Calculated properties

Q: What does HSE06 ΔSCF on r2SCAN+rVV10 geometries give for a surface Zn atom (bonded to 3 O, and to Cl of the adsorbate; 1.4 Å below the adsorbate-free surface's top heavy atom; one of 2 alike) beside reacted HCl (split into Cl (on Zn) and H (on O)) on hydroxyl-covered wurtzite-type ZnO(0001) bearing 5.6 bridge-bonded OH groups per square nanometer (adsorbed at a surface density of 0.92 × 10¹⁴ per cm²) (remark: its lab check passed, but had no case like this; the slab has an unscreened polarization field; the slab's own field lowers the top's lines by roughly 0.2 eV against the substrate's; other products may be lower)?
A: The Zn 2p3/2 binding energy shift relative to the substrate peak is 0.58 eV.